| Crystal | Symmetry | System | Functional | Remark | Result |
|---|---|---|---|---|---|
| Y3AgAl3Ge2 | No. 189 | (10-10) face, 12.1 Å film | PBEsol | - | surface formation energy 1.24 J m⁻² |
| TaNbC2 | No. 160 | neutral V_C center (site 1 of 2), 28-atom cell | HSE06 | - | average DOS within approximately ±0.4 eV of the Fermi level 0.197 states/eV per atom |
| D024 ZrPt3 | No. 194 | (0001) face, 20.8 Å film | EAM (force field) | - | surface formation energy 1.77 J m⁻² |
| ScBiSb2S3Te3 | No. 6 | - | PET-OMAD-S+D3(BJ) (machine-learned potential) | - | formation energy from the elements -0.59 eV/atom |
| LiUN2 | No. 141 | (001) face, 11.0 Å film | r2SCAN | doubtful: it includes the strain energy of another functional's geometry | surface formation energy 0.81 J m⁻² |
| InGa6P7 | No. 146 | - | LDA | - | theoretical widest gap in the density of states around E_F 1.392 eV; theoretical occupied-unoccupied gap 1.392 eV |
| Fe3Pt2Pd | No. 10 | (001) face, 19.6 Å film | mTASK | - | electron work function 4.29 eV |
| YGe | No. 141 | (001) face, 5.3 Å film | LDA | doubtful | average DOS within approximately ±0.2 eV of the Fermi level 0.841 states/eV per atom |
| NiCuC4N4 | - | neutral V_C center in a sheet, 20-atom cell | optB88-vdW | - | ionization potential 6.43 eV |
| NbSe2 | No. 194 | N_Se center (site 1 of 2), 3.12% N | GFN1-xTB (tight binding) | doubtful: it relaxed to a cell whose proportions differ from the given one's by over 8% | average DOS within approximately ±0.4 eV of the Fermi level 0.949 states/eV per atom |
| HfTi2GeO8 | Pm | neutral H interstitial, 24-atom cell, from the pure elements | HSE06 | doubtful: it includes the strain energy of another functional's geometry | defect formation enthalpy ΔH_f 1.30 eV |
| HfZrSSe3 | P3m1 | neutral S vacancy (next to 3 Zr), 48-atom cell | LDA | doubtful | total magnetization of the cell 0.430 μ_B; largest atomic spin magnetic moment 0.051 μ_B |
| GaAlSeS | No. 156 | 2D slab, 1 layer | PBEsol+D3 | - | electron effective mass 0.49 m_e |
| Ga6P5As | No. 3 | neutral As_P center (site 2 of 3), 24-atom cell, from the pure elements | PET-OMat-S+D3(BJ) (machine-learned potential) | - | defect formation enthalpy ΔH_f 0.30 eV |
| ZrCu3 | No. 194 | (10-10) face, 9.7 Å film | HSE06 | - | electron work function 3.68 eV |
| Ti2MoAl8Ni | No. 156 | - | EAM (force field) | - | volume 16.5 Å3/atom |